First-principles data

Within r2SCAN+rVV10, (Li, Si)-codoped w-AlN with Li on 2.08% and Si on 4.17% of cation sites (0 GPa, one Al<sub>45</sub>Si<sub>2</sub>LiN<sub>48</sub> quasirandom supercell, spatially uniform +P to −P switching through P6_3/mmc) (remark: this method missed its lab check; real films switch at far lower fields) is found to have a homogeneous-switching coercive field from the path's steepest slope, forward of 30.8 MV/cm and a backward intrinsic coercive field (maximum-slope estimate from the switching path) of 31.0 MV/cm.
Within r2SCAN+rVV10, (Sr, Ge)-codoped w-AlN with Sr on 12.5% and Ge on 12.5% of cation sites (0 GPa, one Al<sub>36</sub>Sr<sub>6</sub>Ge<sub>6</sub>N<sub>48</sub> quasirandom supercell, spatially uniform +P to −P switching through P6_3/mmc) (remark: this method missed its lab check; real films switch at far lower fields) is found to have a homogeneous-switching coercive field from the path's steepest slope, forward of 41.9 MV/cm and a backward intrinsic coercive field (maximum-slope estimate from the switching path) of 39.1 MV/cm.
Within r2SCAN+rVV10, polar orthorhombic (Pca21) Hf0.5Zr0.5O2 with Al on 3.12% of the cation sites, Sc on 3.12% of the cation sites and compensating vacancies on 1.56% of the O sites (stress-free, one quasi-random Hf15Zr15AlScO63 cell, uniform polarization reversal through the tetragonal structure) (remark: this method missed its lab check; real films switch at far lower fields) is found to have a homogeneous-switching coercive field from the path's steepest slope, forward of 10.4 MV/cm and a backward intrinsic coercive field (maximum-slope estimate from the switching path) of 9.1 MV/cm.
Ce-substituted Pca2₁ Hf<sub>0.5</sub>Zr<sub>0.5</sub>O<sub>2</sub>, 6.25% of cation sites ((001) layer under equibiaxial strain of +3%, one Hf<sub>15</sub>Zr<sub>15</sub>Ce<sub>2</sub>O<sub>64</sub> special quasi-random cell, domain-wall-free switching with interchange of spacer and polar sublayers) was studied in PBEsol (remark: the same calculation in r2SCAN+rVV10 missed its lab check; real films switch at far lower fields), where its homogeneous-switching coercive field from the path's steepest slope, forward equals 24.2 MV/cm and its backward intrinsic coercive field (maximum-slope estimate from the switching path) equals 34.1 MV/cm.
Within PBEsol, Pca2₁ HfO<sub>2</sub>:N (3.12% anion-site substitution, 1.56% of O sites vacant for charge compensation) (Hf<sub>32</sub>O<sub>61</sub>N<sub>2</sub> supercell of a (111) film at +2% biaxial strain, uniform switching path through the tetragonal structure) (remark: the same calculation in r2SCAN+rVV10 missed its lab check; the tetragonal structure is distorted; real films switch at far lower fields) is found to have a homogeneous-switching coercive field from the path's steepest slope, forward of 13.4 MV/cm and a backward intrinsic coercive field (maximum-slope estimate from the switching path) of 11.5 MV/cm.
As-doped wurtzite Al<sub>0.75</sub>Sc<sub>0.25</sub>N (2.08% anion substitution) (0 GPa, one Al<sub>36</sub>Sc<sub>12</sub>N<sub>47</sub>As quasirandom supercell, spatially uniform +P to −P switching through P6_3/mmc) was studied in r2SCAN (remark: the same calculation in r2SCAN+rVV10 missed its lab check; real films switch at far lower fields), where its homogeneous-switching coercive field from the path's steepest slope, forward equals 20.6 MV/cm and its backward intrinsic coercive field (maximum-slope estimate from the switching path) equals 20.1 MV/cm.
Within r2SCAN+rVV10, polar orthorhombic (Pca21) HfO2 with Sc on 12.5% of the cation sites and compensating vacancies on 3.12% of the O sites ((111) film at +2% biaxial strain, one quasi-random Hf28Sc4O62 cell, uniform polarization reversal through the tetragonal structure) (remark: this method missed its lab check; the tetragonal structure is distorted; real films switch at far lower fields) is found to have a homogeneous-switching coercive field from the path's steepest slope, forward of 14.4 MV/cm and a backward intrinsic coercive field (maximum-slope estimate from the switching path) of 20.4 MV/cm.
Within LDA, Si-substituted Pca2₁ Hf<sub>0.75</sub>Zr<sub>0.25</sub>O<sub>2</sub>, 6.25% of cation sites (0 GPa, one Hf<sub>23</sub>Zr<sub>7</sub>Si<sub>2</sub>O<sub>64</sub> quasirandom supercell, spatially uniform +P to −P switching, cross-plane oxygen motion through Pbcm) (remark: the same calculation in r2SCAN+rVV10 missed its lab check; real films switch at far lower fields) is found to have a homogeneous-switching coercive field from the path's steepest slope, forward of 21.2 MV/cm and a backward intrinsic coercive field (maximum-slope estimate from the switching path) of 21.4 MV/cm.
Within r2SCAN+rVV10, FE o-phase HfO<sub>2</sub> (Pca2_1) containing clusters of adjacent substitutional Y atoms (12.5% of cations) and compensating O vacancies (3.12% of O sites) (stress-free conditions, Hf<sub>28</sub>Y<sub>4</sub>O<sub>62</sub> computational cell, concerted polarization reversal of the whole cell via the tetragonal state) (remark: this method missed its lab check; real films switch at far lower fields) is found to have a homogeneous-switching coercive field from the path's steepest slope, forward of 16.2 MV/cm and a backward intrinsic coercive field (maximum-slope estimate from the switching path) of 6.2 MV/cm.
Within LDA, vacancy-compensated La-doped Pca2₁ HfO<sub>2</sub>, La on 6.25% of cation sites and vacancies on 1.56% of O sites (biaxially strained (+1%) (111) film, single Hf<sub>30</sub>La<sub>2</sub>O<sub>63</sub> SQS, coherent polarization reversal through the tetragonal structure) (remark: the same calculation in r2SCAN+rVV10 missed its lab check; real films switch at far lower fields) is found to have a homogeneous-switching coercive field from the path's steepest slope, forward of 12.5 MV/cm and a backward intrinsic coercive field (maximum-slope estimate from the switching path) of 9.4 MV/cm.
polar orthorhombic (Pca21) ZrO2 with Ga on 6.25% of the cation sites and compensating vacancies on 1.56% of the O sites ((001) film at -2% biaxial strain, one quasi-random Zr30Ga2O63 cell, uniform polarization reversal with the polar and spacer layers swapping roles) was studied in r2SCAN (remark: the same calculation in r2SCAN+rVV10 missed its lab check; probably an upper bound; real films switch at far lower fields), where its homogeneous-switching coercive field from the path's steepest slope, forward equals 7.1 MV/cm and its backward intrinsic coercive field (maximum-slope estimate from the switching path) equals 3.9 MV/cm.
vacancy-compensated Ba-doped Pca2₁ HfO<sub>2</sub>, Ba on 6.25% of cation sites and vacancies on 3.12% of O sites ((111)-oriented film at -2% epitaxial strain, biaxial, one Hf<sub>30</sub>Ba<sub>2</sub>O<sub>62</sub> special quasirandom structure, uniform switching through the Pbcm phase, oxygen ions passing through the cation planes) was studied in LDA (remark: the same calculation in r2SCAN+rVV10 missed its lab check; real films switch at far lower fields), where its homogeneous-switching coercive field from the path's steepest slope, forward equals 17.2 MV/cm and its backward intrinsic coercive field (maximum-slope estimate from the switching path) equals 20.3 MV/cm.